Calculated properties

formula	symmetry	case	functional	remark	summed spin population Σρ(Si) [electrons]	summed spin population Σρ(Zn) [electrons]
diamond cubic silicon	Fd$\bar{3}$m, no. 227	zinc–zinc complex (ZnSi–ZnSi), q = +1, S = 1/2, ~C_2h	PBEsol on HSE06 geometries	probably depends on the cell's size; sensitive to the k-mesh	0.91	0.09